MnB2O4 (C2/c) / r2SCAN / magnetic moment 0.00 μB/atom